Simulation summary

polar orthorhombic hafnium(IV) oxide (Pca2_1, #29), Sr at the Hf position / r2SCAN with HSE06 band edges (remark: a further charge may be stable) / lower end of the stable charge-state range: -2 e
5-layer-thick WSe2 film stacked AbA-BcB-AbA-CaC-AbA, sites lettered from the bottom, anions in capitals / optB86b-vdW (remark: not checked against measurements) / a (fixed at the monolayer value): 3.297 Å / interlayer E_bind (per interface): 24.83 meV/Å^2 / electrostatic potential jump from the vacuum below to the vacuum above: 0.2 mV / OOP 2D polarization (positive when pointing up): 0.002 pC/m
rock-salt hafnium(III) nitride, averaged over orientations, single crystal with fully diffuse surfaces / r2SCAN + a Boltzmann size-effect model (remark: not checked against measurements; its bulk resistivity comes from a calculation that missed its lab check) / resistivity of a 5 nm wide square wire at 295 K: 28.0 micro-ohm cm / resistivity of a 10 nm wide square wire at 295 K: 21.3 micro-ohm cm / resistivity of a 20 nm wide square wire at 295 K: 18.1 micro-ohm cm / resistivity of a 50 nm wide square wire at 295 K: 16.4 micro-ohm cm
CHC(O)CHO(ads) → CHC(O)CO(ads) + H(ads) on the Cu(111) surface / rev-vdW-DF2 / d(C–H) at the transition state for the bond being cleaved: 1.54 Å / magnitude of the TS imaginary frequency with the slab atoms held fixed: 581 cm-1 / q_ads(TS), net Bader charge: -0.78 e / ZPE(TS) − ZPE(reactant state): -0.19 eV
indium zinc oxide (amorphous, 1 In per 2 Zn), O atom (bonded to 4 Zn; 2.78 Å from the defect) at an O vacancy holding two H (charge 0; as two H on metals; the missing O was bonded to 2 In and 2 Zn; nearest metals Zn at 1.9 Å, In at 2.1 Å, In at 2.2 Å, Zn at 3.0 Å and Zn at 3.3 Å) / HSE06 on r2SCAN geometries (remark: such values missed their lab check; a learned potential made the glass; the sign means little, as η is near 1) / C_Q(¹⁷O): 1.30 MHz
Sr-Ti co-doped wurtzite AlN with 25% Sr and 25% Ti on the cation sites, stress-free, one quasi-random Al24Sr12Ti12N48 cell / DFT (r2SCAN) / longitudinal sound velocity v33^D: 7.35 km s⁻¹
CH3CH2C* → CH3CHC* + H* on the Al-terminated Al3Ta(110) surface / r2SCAN+rVV10//rev-vdW-DF2 (remark: not checked against measurements) / reaction energy at infinite separation of the adsorbed species: 0.44 eV
slab of AlN(0001) passivated with NH2 on ¾ of its uppermost Al atoms and NH3 on the remaining ¼, after one-for-one replacement of NH2 by Cl to a coverage of 6.0 Cl/nm², reaction NH2(surface) + HCl(g) → Cl(surface) + NH3(g), 1.00 nm² cell / r2SCAN+rVV10 (remark: not checked against measurements; a rebuilt layer, which a real surface needn't reach; the polar slab has an unscreened field) / mean energy of reaction for building up this coverage from zero: -0.88 eV / mean differential reaction energy over the coverage step from 3.0 per nm² to this coverage: -0.75 eV
a single Ru adatom on Mo(110) with Pb in a quarter of its top layer / r2SCAN+rVV10 (remark: this method missed its lab check on metal adatoms; the adatom is metastable, as it's lower once it enters or rearranges the surface; the added element's arrangement is assumed) / energy change on adsorbing an isolated atom on the surface (negative if bound): -5.260 eV
an isolated pair of neutral Cd and I atoms, lowest electronic state found, relative to the separate atoms / scalar-relativistic PBE0 (remark: not checked against measurements) / interaction potential at an internuclear distance of 2.4 Å: -0.963 eV / interaction potential at an internuclear distance of 2.6 Å: -1.343 eV
(101) face of low cristobalite (SiO2), initially with 4.9 surface F atoms/nm², following HF uptake of 1.2 molecules/nm², 1.63 nm² cell / r2SCAN+rVV10 (remark: a rebuilt layer, which a real surface needn't reach; from a provisional projection) / initial-state average ICOHP of the back bonds to O left unbroken, for surface Si that gains 1 added F neighbours: -9.09 eV / average Si-O back-bond ICOHP after surface modification (unbroken bonds, surface Si with 1 added F): -9.26 eV
gas-phase dissociation SiMe2(OH) → SiMe2 + OH / r2SCAN-D4//ωB97X-D3(BJ) (remark: not checked against measurements) / dissociation energy at 0 K: 4.51 eV
Ru(chd) adsorbed on Al-terminated RuAl(100), chd: 1,3-cyclohexadiene / r2SCAN+rVV10//rev-vdW-DF2 (remark: the same calculation in rev-vdW-DF2 missed its lab check) / formation energy referenced to solid Ru and gas-phase CH4 and H2: 6.26 eV
elementary step acac* + HCOOH* -> Hacac* + HCOO* on the Ru(10-11) surface, Hacac: acetylacetone (enol), acac: acetylacetonate / rev-vdW-DF2 / d(O–H) at the transition state for the bond being cleaved: 1.22 Å / d(O–H) at the transition state for the incipient bond: 1.20 Å / magnitude of the TS imaginary frequency with the slab atoms held fixed: 566 cm-1 / q_ads(TS), net Bader charge: -1.21 e / ZPE(TS) − ZPE(reactant state): -0.08 eV
the gas-phase dissociative ionization e⁻ + SiCl3(StBu) → SiCl3⁺ + StBu + 2 e⁻ / PBE0-D3(BJ)//ωB97X-D3(BJ) (remark: not checked against measurements) / thermochemical threshold at 0 K: 11.58 eV
dissociation of an isolated CFI2 molecule into CFI and I⁻ upon capture of a free electron / CCSD(T)//ωB97X-D3(BJ) (remark: not checked against measurements) / thermochemical threshold at 0 K: -1.59 eV
gaseous WClBr4, name: tetrabromochlorotungsten / ωB97M-V//ωB97X-D3(BJ) / weight of W-centered 5d orbitals in the vertical-ionization hole orbital: 62 % / weight of Br-centered 4p orbitals in the vertical-ionization hole orbital: 36 % / RMS radius of the orbital vacated by vertical ionization: 1.9 Å
pair of neutral K and Xe atoms in vacuum, lowest electronic state found, relative to the separate atoms / scalar-relativistic PBE0 (remark: not checked against measurements) / interaction potential at an internuclear distance of 0.25 Å: 10508.4 eV / interaction potential at an internuclear distance of 0.3 Å: 6865.9 eV / interaction potential at an internuclear distance of 0.35 Å: 4634.6 eV / interaction potential at an internuclear distance of 0.4 Å: 3262.2 eV / interaction potential at an internuclear distance of 0.45 Å: 2381.1 eV / interaction potential at an internuclear distance of 0.5 Å: 1789.2 eV
ion-pair production in the gas phase (e + H2CN → N⁺ + CH2⁻ + e), parent molecule: methaniminyl radical / PBE0-D3(BJ)//ωB97X-D3(BJ) (remark: not checked against measurements) / thermochemical threshold at 0 K: 20.58 eV
post-reaction complex for the gas-phase ligand metathesis NbF5 + AlH(CH3)2 → NbHF4 + Al(CH3)2F, singlet / ωB97X-D3(BJ) / entropy change from the isolated reactants at 298 K and 1 bar: -173.3 J/(mol K) / additional inter-reactant F–Al bond distance: 1.84 Å / Mayer bond order of the additional F–Al bond between the two reactants: 0.53 / q_Hirshfeld (first reactant fragment): -0.07 e
indium zinc oxide (amorphous, 5 In per 1 Zn), O atom (bonded to 3 In and 1 Zn; 3.53 Å from the defect) at an O vacancy holding two H (charge 0; as two H on metals; the missing O was bonded to 4 In and 1 Zn; nearest metals Zn at 1.7 Å, In at 2.4 Å, In at 2.6 Å, In at 2.7 Å and In at 2.7 Å) / DFT (r2SCAN) (remark: such values missed their lab check; a learned potential made the glass) / C_Q(¹⁷O): -1.58 MHz / EFG tensor asymmetry: 0.76
CH2NH2 adsorbed on Si-terminated tetragonal WSi2(112) / RPBE//rev-vdW-DF2 (remark: the same calculation in rev-vdW-DF2 missed its lab check) / E_form (ref. CH4(g), NH3(g), H2(g)): 0.97 eV
an isolated pair of neutral Si and Rh atoms, lowest electronic state found, relative to the separate atoms / scalar-relativistic Hartree-Fock (remark: not checked against measurements) / interaction potential at an internuclear distance of 1.8 Å: 1.276 eV / interaction potential at an internuclear distance of 2 Å: 0.003 eV
polar orthorhombic (Pca21) HfO2 with Ca on 3.12% of the cation sites and compensating vacancies on 1.56% of the O sites, (001) film at +3% biaxial strain, one quasi-random Hf31CaO63 cell, uniform polarization reversal with the polar and spacer layers swapping roles / r2SCAN+rVV10 (remark: this method missed its lab check; the path passes a structure below both polar states; real films switch at far lower fields) / intrinsic switching field from the maximum slope of the energy path, forward: 29.4 MV/cm / intrinsic coercive field from max. dE/dP along the path, backward switching: 32.7 MV/cm